r2SCAN+U predicts that Sr3EuZr4O12 (space group Pm) has a MFA critical temperature Tc of 1.7 K and a Curie-Weiss temperature θCW of 1.7 K.

DFT (r2SCAN) predicts that brannerite-type MgV2O6 has a rate of change of the band gap with pressure of -66.1 meV/GPa.

DFT (r2SCAN) predicts that SrZr4(AsO4)6 (space group R-3) (T = 300 K) has an upper cut-off frequency enclosing 50% of the integrated spectral thermal conductivity κ(ω) of 74 cm-1 and an upper cut-off frequency enclosing 90% of the integrated spectral thermal conductivity κ(ω) of 263 cm-1.

DFT (r2SCAN) predicts that gold-197 Mössbauer spectra of V3NiAu (space group I4mm) has an Au quadrupole splitting of -1.23 mm/s, an electric field gradient Vzz at Au of -11.6 ×10²¹ V/m² and an electric field gradient asymmetry η at the gold nucleus of 0.03.

r2SCAN+rVV10 with HSE06 band edges gives P-6m2 WN(10-10) on Pbca PdSe2(001) (remark: this method failed a lab check: a barrier's change between two metals on one substrate) an electron barrier height of 0.18 eV.

r2SCAN+rVV10 gives a ThN (100) [Fm-3m]/SrAl4O7 (001) [C2/c] junction an interface dipole (ID) of -1.18 eV.

r2SCAN with HSE06 band edges gives Ti on Si's site in CaTiSiO5 (space group C2/c) (in the growth that favours it most) a ΔHf (EF = E_VBM + Eg/2) of 0.43 eV.

HSE06 + spin-orbit coupling gives p-type conduction in LaHO (space group P4/nmm) a S (900 K, doping 1e+21 cm⁻³) of 93 μV K⁻¹.

r2SCAN+rVV10 gives a SiO2 (101) [P43212]/ZrMo2O8 (001) [C2/c] junction a W_sep of 1.35 J/m² and an interface dipole (ID) of -0.03 eV.

DFT (r2SCAN) gives Na3Li2IrO6 (space group C2/m) a Fermi-level density of states g(EF) in the presence of SOC of 0.29 per eV per atom.

DFT (r2SCAN) gives gold-197 Mössbauer spectra of Y5Ru2Au (space group I4/mcm) an Au quadrupole splitting of -0.69 mm/s, an electric field gradient Vzz at Au of -6.51 ×10²¹ V/m² and an electric field gradient asymmetry η at the gold nucleus of 0.00.

In experiments on PtSe2 (1T, P-3m1), the band gap is 0.62 eV (film, bilayer, scanning tunneling spectroscopy). G₀W₀@PBE gives PtSe2 (space group P-3m1) (structure from r2SCAN relaxation) a calculated electronic band gap of 0.69 eV.

r2SCAN + spin-orbit coupling predicts that FeOF (space group P21/c) has a MAE density of 0.66 MJ/m³ and a magneto-crystalline anisotropy energy E_MCA of 0.14 meV per magnetic atom.

r2SCAN+U shifted to the HSE06 gap predicts that BaNdFe2O5 (space group P4/mmm) has a long-wavelength limit of the optical refractive index n∞ of 2.58, a high-frequency dielectric constant ε∞ of 6.87, a n at 589 nm of 1.85, an optical anisotropy Δn in the long-wavelength limit of 0.960, a birefringence value (Δn) at λ = 589 nm of 1.628 and a direct absorption onset at α = 1 μm⁻¹ of 1.62 eV.

r2SCAN + spin-orbit coupling gives MnFeSi (space group P-62m) a Mn orbital magnetic moment (spin quantization axis along c) of 0.027 Bohr magnetons, a Fe orbital magnetic moment (spin quantization axis along c) of 0.084 Bohr magnetons, an orbital contribution to the Mn magnetic moment with spins oriented along the a axis of 0.017 Bohr magnetons and an orbital contribution to the Fe magnetic moment with spins oriented along the a axis of 0.054 Bohr magnetons.

hybrid DFT (HSE06) gives a silver interstitial (Ag_i) in amorphous zirconium-aluminum-oxygen (18.2 at.% Zr, 18.2 at.% Al and 63.6 at.% O) (remark: this method failed its lab check; a learned potential made the glass) a σ[ε(+3/+2)] over sites, level referenced to the VBM of 0.49 eV and a σ[ε(+3/+1)] over sites, level referenced to the VBM of 0.20 eV.

r2SCAN + spin-orbit coupling predicts that V2WTe6 (space group C2/m) has a m_orb(V) for M ∥ b of 0.023 Bohr magnetons and a vanadium orbital moment m_orb for the [0.60 0 1] spin direction of -0.004 Bohr magnetons.

DFT (r2SCAN) gives Cu2HgGeSe2S2 (space group C2) a Cu root mean square displacement (1D RMSD) at 0 K of 0.054 Å, a Hg root mean square displacement (1D RMSD) at 0 K of 0.044 Å, a Ge root mean square displacement (1D RMSD) at 0 K of 0.041 Å, a Se root mean square displacement (1D RMSD) at 0 K of 0.043 Å and a S root mean square displacement (1D RMSD) at 0 K of 0.051 Å.

DFT (r2SCAN) gives Li2Hg2TeO6 (space group C2/m) a Hg quadrupolar coupling constant CQ (absolute value) of 583 MHz and a position of the highest-frequency peak in the mercury NQR spectrum of 293 MHz.

DFT (r2SCAN) predicts that gold-197 Mössbauer spectra of LaPt2Au3 (space group P6/mmm) has an Au quadrupole splitting of 2.88 mm/s, an electric field gradient Vzz at Au of 25.4 ×10²¹ V/m² and an electric field gradient asymmetry η at the gold nucleus of 0.66.

DFT (r2SCAN) predicts that Pb2EuAtF5 (space group P4/nmm) has a DOS spin polarization at EF of 99 %.

DFT (r2SCAN) predicts that ZnGa2Se3S (space group P1) has a Zn root mean square displacement (1D RMSD) at 298 K of 0.110 Å, a Ga root mean square displacement (1D RMSD) at 298 K of 0.099 Å, a Se root mean square displacement (1D RMSD) at 298 K of 0.097 Å and a S root mean square displacement (1D RMSD) at 298 K of 0.099 Å.

r2SCAN+U predicts that BiFe2InO6 (space group R3) has a Bi root mean square displacement (1D RMSD) at 0 K of 0.031 Å, a Fe root mean square displacement (1D RMSD) at 0 K of 0.039 Å, an In root mean square displacement (1D RMSD) at 0 K of 0.033 Å and an O root mean square displacement (1D RMSD) at 0 K of 0.056 Å.

r2SCAN+rVV10 predicts that a TiW (111) [Fd-3m] [bcc (111)]/BaAl2O4 (0001) [P6322] junction has an interface dipole (ID) of 1.14 eV.